Calculated properties

Within RPBE ΔSCF on r²SCAN+rVV10 geometries, a surface Ir atom (bonded to 9 Ir, and to C of the adsorbate; 0.2 Å above the adsorbate-free surface's top heavy atom) beside intact adsorbed COS on clean Ir(111) (adsorbed at a surface density of 0.98 × 10¹⁴ per cm²) (remark: its lab check passed, but had no case like this; at best metastable, as a reacted form is lower) is found to have a BE(Ir 4f7/2) relative to the Fermi edge with single-line experimental calibration of 60.87 eV and a binding energy offset of the iridium 4f7/2 photoemission peak from the substrate's own peak of 0.07 eV.